reactant adduct in the vapor-phase ligand-exchange step MoOF$_{4}$ + Al(C$_{2}$H$_{5}$)$_{3}$ → MoO(C$_{2}$H$_{5}$)F$_{3}$ + Al(C$_{2}$H$_{5}$)$_{2}$F, spin singlet
functional: ωB97X-D3(BJ)
Mo-F distance (bond that the reaction breaks): 1.90 Å
Mo-F Mayer bond order (bond that the reaction breaks): 0.64
Al-C distance (bond that the reaction breaks): 1.98 Å
Al-C Mayer bond order (bond that the reaction breaks): 0.98
Mo-C distance (bond that the reaction forms): 3.64 Å
Mo-C Mayer bond order (bond that the reaction forms): 0.00